Simulation summary

| Formula | Symmetry | Case | Theory | Remark | Result |
|---|---|---|---|---|---|
| TaSi2C3(110) surface | Cmc2_1, no. 36 | slab thickness = 9.8 Å | HSE06 | - | electronic DOS in a window of about ±0.2 eV centered on the Fermi energy 0.283 states/eV per atom |
| W3MoS3Se5 | P3m1, no. 156 | v(S) (q = 0) (site 2 of 3), periodic cell with 36 atoms | optB88-vdW | - | theoretical width of the largest electronic gap close to EF 0.267 eV; theoretical E_gap (HOMO-LUMO) 0.025 eV |
| Hf2NbS3Te3 | P3m1, no. 156 | Bi(Te) (site 2 of 3), on 1 of 12 sublattice sites | r2SCAN+D3(BJ) | - | electronic DOS in a window of about ±0.4 eV centered on the Fermi energy 0.428 states/eV per atom |
| RhBr3 | C2/m | sheet, 2 layers | r2SCAN+D3(BJ) | doubtful | hole effective mass mh* harmonically averaged over directions 1.658 mₑ |